Formula  Symmetry  Theory  Result
K$_{3}$BrF$_{6}$  #14  r²SCAN shifted to the HSE06 gap  refractive index at 589 nm for light polarized at 44° to a 1.38; refractive index at 589 nm for light polarized along b 1.58; refractive index at 589 nm at 24° to the c axis 1.59
Co$_{8}$Mn$_{3}$Si$_{5}$  #221  r2SCAN  unscreened free-electron (Drude) plasma energy 3.77 eV; solar absorptance of an opaque sample 52 %; luminous transmittance T$_{lum}$ for a 10 nm thin film 33 %; interband ε$_{2}$ averaged over 800–2500 nm 17
C3H5Cl3MnN2  C2/c  HSE06  calculated min. direct gap 4.58 eV
BiMo$_{2}$O$_{10}$  #11  HSE06  calculated electronic band gap 3.20 eV
MgRuBi  P4/nmm  r2SCAN  mean atomic volume 20.8 Å^3/atom
UO$_{2}$(H$_{2}$PO$_{2}$)$_{2}$·H$_{2}$O  #14  r²SCAN+rVV10  enthalpy of formation -1.65 eV/atom
SnNiGdLi  #216  r²SCAN + SOC  μ$_{orb}$ of Ni (spins ∥ [1 $\bar{1}$ 1]) 0.010 μ_B; μ$_{orb}$ of Ni (spins ∥ [110]) 0.003 μ_B
Ga$_{2}$CoTa$_{3}$C  #227  r2SCAN  Ga 4p orbital occupancy per atom 2.5; DOS-weighted average of E − E$_{F}$ over occupied Ga 4p states -3.90 eV; C 2p orbital occupancy per atom 3.3; DOS-weighted average of E − E$_{F}$ over occupied C 2p states -5.01 eV
KSbSe$_{2}$  #2  r²SCAN+rVV10  electron DOS effective mass 2.0 m0; conduction band effective density of states N$_{c}$ at room temperature 7.1e+19 cm^-3; spacing of the two lowest CBs 0.05 eV; effective mass of holes 2.8 m0; valence-band density-of-states effective mass 6.4 m0; N$_{V}$ (300 K) 4e+20 cm^-3
C7H6AgClO3  C2/c  r²SCAN+rVV10  electric field gradient V$_{zz}$ at Ag -19.0 ×10²¹ V/m²; asymmetry parameter of the electric field gradient at Ag 0.18; electric field gradient V$_{zz}$ at Cl 34.9 ×10²¹ V/m²; asymmetry parameter of the electric field gradient at Cl 0.17; unsigned quadrupole coupling constant (QCC) of Cl 69.0 MHz; frequency of the uppermost Cl NQR line 34.7 MHz
InTl$_{4}$Y$_{5}$  #123  r2SCAN  magnetic moment per atom 0.01 Bohr magnetons per atom
U2Ta6O19  Cmcm  r²SCAN+U shifted to the HSE06 gap  long-wavelength index of refraction 2.19; ion-clamped dielectric constant 4.78; RI at 589 nm 2.27; long-wavelength birefringence 0.103; Δn at 589 nm 0.138; photon energy at which the direct absorption coefficient reaches 1 μm⁻¹ 2.48 eV